Computed values

| crystal | space group | system | method | remark | result |
|---|---|---|---|---|---|
| ZrMo3S8 | Pmm2 | -1.2% biaxial strain in the (010) plane | PBE+D3(BJ) | - | average volume per atom 18 Å³/atom |
| ZnO | P63mc | - | GGA-PBEsol | without LO-TO splitting | highest Γ-point phonon frequency 541 cm⁻¹ |
| ordered Mg0.375Cd0.625Te | #38 | Amm2 order with 54% unlike pairs | PET-MAD-S 1.6+D3(BJ) (machine-learned potential) | - | average volume per atom 34 Å³/atom |
| ordered MgS0.5Se0.5 | #156 | - | PBE0@PBE | - | theoretical VBM–CBM gap 4.5 eV |
| CrWO4 | #65 | +1% uniaxial strain along [001] | GGA-PBE | - | average volume per atom 11 Å³/atom |
| half-Heusler SnPdTi | - | - | GGA-PBEsol | - | ρ 7.871 g cm⁻³; average nearest-neighbor distance ⟨dNN⟩ 2.654 Å; unit-cell parameter a 6.130 Å; average distance from the Ti site to its 4 nearest neighbors 2.654 Å |
| α-lead(II) oxide | - | - | rev-vdW-DF2 | - | softest optical mode frequency at q = 0 (negative if unstable) 81.72 cm⁻¹ |
| CuCo | #187 | +1.5% biaxial strain in the (10-10) plane | GGA-PBE | - | magnetization M 0.8 μ_B/atom |